Calculated properties

| formula | system | theory | remark | result |
|---|---|---|---|---|
| polar orthorhombic (Pca21) ZrO2 | clamped to the polar phase's (111) plane at -3% biaxial strain, in its own lowest orientation | LDA | not checked against measurements | shortest lattice parameter of the pseudocubic cell 4.971 Å; median of the three pseudocubic lattice parameters 4.979 Å; longest pseudocubic lattice constant 5.145 Å |
| 4H-polytype SiC(000-1) covered by H | reaction AlCH3(g) + H* → AlH(CH3)* (insertion in a surface bond) at a surface C atom, 0.98 nm² slab cell | HSE06-D3(BJ)//r2SCAN+rVV10 | not checked against measurements | Ea (relative to the adsorbed state) 1.87 eV; ETS − E(separated reactants) 1.43 eV; activation energy of the reverse reaction 3.31 eV; effective energy barrier (largest climb from any state to any later state on the path) 1.87 eV |
| the reaction cyclo[C(C(CH)(CH3))CHCHC(CH2)CHCH]* → cyclo[C(C(C)(CH3))CHCHC(CH2)CHCH]* + H* on Ru(0001) | - | harmonic transition-state theory on optB88-vdW//rev-vdW-DF2 | the same calculation in rev-vdW-DF2 missed its lab check on barriers | log₁₀ of the forward rate constant kf (s⁻¹) at 200 °C 10.9; log₁₀ of the forward rate constant kf (s⁻¹) at 300 °C 11.3; log₁₀ of the forward rate constant kf (s⁻¹) at 400 °C 11.6; common logarithm of the rate constant of the back reaction in s⁻¹ per site, at 300 °C and unit coverages 7.8 |
| the gas-phase dissociative electron attachment e⁻ + NbH3 → NbH2 + H⁻ | - | PBE0-D3(BJ)//ωB97X-D3(BJ) | not checked against measurements; a structure keeps a stray imaginary mode | 0 K thermochemical limit for the reaction 2.04 eV |